Calculated properties

With HSE06 hybrid DFT, we obtain for a (010) slab of rhodium niobium oxide (RhNbO4) [P2/c] (17.1 Å slab) a VBM depth below vacuum of 7.66 eV.

With r2SCAN meta-GGA, we obtain for substitutional aluminum on the platinum site (Al_Pt) in lanthanum platinum palladium silicide (LaPt2PdSi2) [C2/m] (1 of 8 replaced) an a-axis lattice constant of 7.322 Å, a b of 4.220 Å, a c-axis length of 7.058 Å, an average nearest-neighbor distance at the 7-coordinate dopant site of 2.591 Å and a per-atom volume change ΔV/V_0 of 0.447 %.

Calculations on neutral helium at an interstitial site (He_i) in strontium copper germanide (SrCuGe) [P-6m2] (24-atom supercell) with v2-sregTM (remark: doubtful) yield a density of states within about 0.4 eV of the Fermi energy of 0.528 states/eV per atom.

Calculations on Be substituting for Ru in RuAl2 [Fddd] (1 in 8) with DFT (PBEsol) yield a calculated HOMO-LUMO gap of 0.000 eV.

Calculations on a (100) slab of Pb5S3Se2 [C2/m] (12.2 Å slab) with r²SCAN+SOC yield a VBM depth below vacuum of 5.11 eV.

Calculations on Rb2GeClI3 [Immm] with DFT (PBEsol) yield a bulk elastic modulus of 17 GPa.

Calculations on a neutral gallium-on-indium antisite defect (Ga_In) (site 1 of 4) in In4GaAs4Sb [Imm2] (supercell size: 30 atoms, reference: pure elements) with HSE06 hybrid DFT (remark: doubtful: it includes the strain energy of another functional's geometry) yield a ΔE_f of -0.11 eV.

With BLYP, we obtain for a neutral gallium-on-silicon antisite defect (Ga_Si) in tantalum gallium silicide (Ta5Ga2Si) [Fmmm] (32-atom supercell) a density of states within about 0.4 eV of the Fermi energy of 0.462 states/eV per atom.